| Crystal | Symmetry | Case | Functional | Remark | Result |
|---|---|---|---|---|---|
| α-Al2O3 | R-3c | Ga on Al's site next to Mg on Al's site, charge +2, spin 3/2, about C1 symmetry, nucleus: Ga with 6 O at 1.87 to 2.08 Å, part of the defect, 4.92 Å from the atom with the most spin | DD-PBE0 on HSE06 geometries | - | net spin within the atom's Voronoi cell 0.000 electrons |
| zircon-type hafnium silicate | - | defect pair of a La atom occupying a Hf lattice site and a missing O atom (LaHf–VO), charge 0, spin 1/2, about Cs symmetry, nucleus: Hf with 8 O at 2.09 to 2.27 Å, 3.62 Å from the atom with the most spin | HSE06 | this charge is never the stable one | net spin within the atom's Voronoi cell 0.009 electrons; PAW-sphere s spin population of the atom 0.001 electrons; p-orbital spin population in the atom's PAW sphere 0.001 electrons; d-projected spin magnetization within the atom's PAW sphere 0.007 electrons |
| low quartz (silica) | - | defect pair of a S atom occupying an O lattice site and a Zr atom occupying a Si lattice site (SO–ZrSi), charge +3, spin 1/2, about C1 symmetry, nucleus: Si with 3 O at 1.59 Å and 1 S at 2.34 Å, 2.34 Å from the atom with the most spin | HSE06 | - | net spin within the atom's Voronoi cell -0.001 electrons; PAW-sphere s spin population of the atom -0.002 electrons; p-orbital spin population in the atom's PAW sphere -0.004 electrons |
| aluminum nitride | - | defect pair of a Ti atom occupying an Al lattice site and a Zn atom occupying an Al lattice site (TiAl–ZnAl), charge -1, spin 1/2, about Cs symmetry, nucleus: Ti with 4 N at 1.90 to 2.10 Å, part of the defect and with the most spin | PBEsol on HSE06 geometries | - | net spin within the atom's Voronoi cell 0.796 electrons |
| HfZrO4 | Pc | Sc on Hf's site next to W on Hf's site, polar orthorhombic phase, Hf and Zr in alternate (001) planes, charge 0, spin 1/2, about C1 symmetry, nucleus: Zr with 7 O at 2.03 to 2.27 Å, 3.41 Å from the atom with the most spin | r2SCAN on HSE06 geometries | - | net spin within the atom's Voronoi cell 0.010 electrons |
| C-type yttrium oxide | - | defect pair of a N atom occupying an O lattice site and a missing Y atom (NO–VY), charge -1, spin 1/2, on the Y site with 6 O at a mean 2.28 Å, about C1 symmetry, nucleus: Y with 6 O at 2.24 to 2.33 Å, 5.0 Å from the atom with the most spin | PBEsol on HSE06 geometries | this charge is never the stable one | net spin within the atom's Voronoi cell 0.002 electrons |
| zinc-blende GaP | F-43m | Si on Ga's site next to a vacancy of Ga, charge 0, spin 1, about Cs symmetry, nucleus: P with 3 Ga at 2.33 to 2.35 Å, 3.59 Å from the atom with the most spin | DD-PBE0 on HSE06 geometries | - | net spin within the atom's Voronoi cell 0.160 electrons |
| o-hafnium oxide | Pca21, #29 | defect pair of a La atom occupying a Hf lattice site and a Ta atom occupying a Hf lattice site (LaHf–TaHf), charge +1, spin 1/2, about C1 symmetry, nucleus: Hf with 7 O at 2.00 to 2.32 Å, 2.08 Å from the atom with the most spin | HSE06 | a lower, rearranged state exists; the electron may be partly the host's own | net spin within the atom's Voronoi cell -0.011 electrons; PAW-sphere s spin population of the atom -0.001 electrons; p-orbital spin population in the atom's PAW sphere -0.001 electrons; d-projected spin magnetization within the atom's PAW sphere -0.011 electrons |
| silicon | - | defect pair of Au on a lattice site and S on a lattice site (AuSi–SSi), charge 0, spin 1/2, about Cs symmetry, nucleus: Au with 3 Si at 2.35 to 2.38 Å and 1 S at 2.77 Å, part of the defect and with the most spin | PBEsol on HSE06 geometries | - | net spin within the atom's Voronoi cell 0.163 electrons |
| indium phosphide | - | defect pair of a N atom occupying a P lattice site and a P-on-In antisite defect (NP–PIn), charge +1, spin 1/2, about C3v symmetry, nucleus: In with 1 N at 2.21 Å and 3 P at 2.56 to 2.58 Å, 2.21 Å from the atom with the most spin, mean of 3 alike | HSE06 | this charge is never the stable one | net spin within the atom's Voronoi cell -0.015 electrons; PAW-sphere s spin population of the atom -0.008 electrons; p-orbital spin population in the atom's PAW sphere -0.020 electrons; d-projected spin magnetization within the atom's PAW sphere 0.009 electrons |
| monoclinic zirconia | - | defect pair of a F atom occupying an O lattice site and a Nb atom occupying a Zr lattice site (FO–NbZr), charge 0, spin 1, on the O site with 3 Zr at a mean 2.09 Å, about C1 symmetry, nucleus: Zr with 7 O at 2.06 to 2.27 Å, 3.38 Å from the atom with the most spin | r2SCAN on HSE06 geometries | - | net spin within the atom's Voronoi cell 0.013 electrons |
| beta-gallium oxide | C2/m, #12 | defect pair of a Fe atom occupying a Ga lattice site and a Li atom occupying a Ga lattice site (FeGa–LiGa), charge +1, spin 3, on the Ga site with 4 O at a mean 1.84 Å and the Ga site with 6 O at a mean 2.00 Å, about C1 symmetry, nucleus: Ga with 4 O at 1.82 to 1.90 Å, 5.42 Å from the atom with the most spin | HSE06 | - | net spin within the atom's Voronoi cell -0.007 electrons; PAW-sphere s spin population of the atom -0.005 electrons; p-orbital spin population in the atom's PAW sphere -0.010 electrons; d-projected spin magnetization within the atom's PAW sphere 0.005 electrons |
| rutile tin dioxide | - | Mn atom occupying a Sn lattice site (MnSn), charge -1, spin 2, about C2h symmetry, nucleus: Sn with 6 O at 2.01 to 2.09 Å, 3.16 Å from the atom with the most spin, mean of 2 alike | r2SCAN on HSE06 geometries | - | net spin within the atom's Voronoi cell 0.005 electrons |
| rutile TiO2 | P42/mnm | Os on Ti's site, charge -1, spin 1/2, about C2h symmetry, nucleus: Ti with 6 O at 1.87 to 2.05 Å, 2.84 Å from the atom with the most spin, mean of 2 alike | r2SCAN on HSE06 geometries | - | net spin within the atom's Voronoi cell -0.008 electrons |
| 4H-silicon carbide | - | defect pair of a Cl atom occupying a C lattice site and a Ti atom occupying a Si lattice site (ClC–TiSi), 4H polytype, charge -1, spin 1, on the quasi-cubic site of C and the quasi-cubic site of Si, about Cs symmetry, nucleus: Si with 3 C at 1.82 to 1.84 Å and 1 Cl at 2.22 Å, 3.8 Å from the atom with the most spin, mean of 2 alike | r2SCAN on HSE06 geometries | - | net spin within the atom's Voronoi cell 0.035 electrons |
| A-lanthanum oxide | - | defect pair of a N atom occupying an O lattice site and a Si atom occupying a La lattice site (NO–SiLa), charge +1, spin 1/2, on the O site with 6 La at a mean 2.73 Å, about Cs symmetry, nucleus: La with 6 O at 2.35 to 2.88 Å and 1 N at 2.75 Å, 2.75 Å from the atom with the most spin, mean of 2 alike | DD-PBE0 on HSE06 geometries | this charge is never the stable one | net spin within the atom's Voronoi cell -0.003 electrons |
| zirconium silicate | I41/amd, #141 | defect pair of an Al atom occupying a Si lattice site and an Y atom occupying a Zr lattice site (AlSi–YZr), charge -1, spin 1/2, about Cs symmetry, nucleus: Si with 4 O at 1.62 to 1.63 Å, 3.51 Å from the atom with the most spin, mean of 2 alike | r2SCAN on HSE06 geometries | - | net spin within the atom's Voronoi cell -0.001 electrons |
| gallium arsenide | - | Mn atom occupying a Ga lattice site (MnGa), charge -1, spin 5/2, about Td symmetry, nucleus: Ga with 4 As at 2.45 to 2.46 Å, 6.93 Å from the atom with the most spin, mean of 12 alike | DD-PBE0 on HSE06 geometries | - | net spin within the atom's Voronoi cell 0.000 electrons |
| germanium | - | Mn on a lattice site (MnGe), at the measured lattice, charge -1, spin 2, about Cs symmetry, nucleus: Ge with 4 Ge at 2.43 to 2.46 Å, 4.01 Å from the atom with the most spin, mean of 2 alike | r2SCAN on HSE06 geometries | - | net spin within the atom's Voronoi cell 0.014 electrons |
| β-silicon nitride | - | defect pair of a C atom occupying a Si lattice site and a Ge atom occupying a Si lattice site (CSi–GeSi), charge -1, spin 1/2, about C1 symmetry, nucleus: Si with 4 N at 1.73 to 1.77 Å, 2.99 Å from the atom with the most spin | HSE06 | - | net spin within the atom's Voronoi cell 0.022 electrons; PAW-sphere s spin population of the atom 0.008 electrons; p-orbital spin population in the atom's PAW sphere 0.011 electrons; d-projected spin magnetization within the atom's PAW sphere 0.002 electrons |